crystal  symmetry  case  method  remark  result  measured
MnCr2B4  Immm  -  DFT-r2SCAN  -  magnetic moment per atom 0.45 Bohr magnetons per atom  -
MoTe2  P-6m2  2D form, 4 monolayers  DFT (LDA)  -  ionization energy 5.07 eV  MoTe2 (P63/mmc): ionisation energy = 4.9 eV ((0001) face, photoemission)
Mg2C3(010) surface  C2/m  slab thickness = 14.0 Å  N12  -  ionization energy 3.90 eV  -
Ca2Ni3CuGa4  P-4m2  -  DFT-HSE06  -  DOS near EF (about ±0.4 eV) 0.413 states/eV per atom  -
MgNi2Si2(100) surface  I4/mmm  slab thickness = 5.7 Å  DFT-r2SCAN  -  average distance from each atom to its closest neighbor 2.327 Å; vertical distance between the film's topmost and bottommost nuclei 4.124 Å; shortest interatomic distance 2.184 Å  -
Cd3SbBr3  Pm  Hg substituting for Cd (site 1 of 3), 1 in 12  r2SCAN+D3(BJ)-ATM  -  theoretical largest gap near EF 1.128 eV; theoretical E_gap (HOMO-LUMO) 1.128 eV  -
ordered Zr0.75Ti0.25S2  -  P substitutional on S (next to 1 Ti and 2 Zr) in a sheet, sublattice concentration 1/24  DFT (LDA)  doubtful: it includes the strain energy of another functional's geometry  substitution energy 2.62 eV  -
LaScCu4(10-10) surface  P6/mmm  slab thickness = 7.3 Å  DFT-PBEsol  -  E_surf 1.43 J/m^2  -
Pt8Sb  I4/mmm  neutral Sb on the Pt site (next to 11 Pt and 1 Sb), Sb-rich environment, 27 atoms per supercell  PET-OMat-S (machine-learned potential)  -  E_form -0.25 eV  -
TiPt3Si3Ge  Pm  neutral Ge-on-Si antisite (next to 5 Pt, 2 Si and 1 Ti), 32-atom cell  r2SCAN+SOC  -  DOS near EF (about ±0.4 eV) 0.459 states/eV per atom  -
Sc2RuBi(110) surface  P4/mmm  slab thickness = 6.9 Å  EV93  -  electron work function 3.35 eV  -
SrMg3Cu(001) surface  P21/m  slab thickness = 13.7 Å  DFT-r2SCAN  -  theoretical band gap 0.00 eV  -